First-principles data

Compound & Space group & Theory & ΔHf [eV/atom] \\
\hline
Au5Pd3Sn8 & P-3m1 & PET-OMat-S (machine-learned potential) & -0.32 \\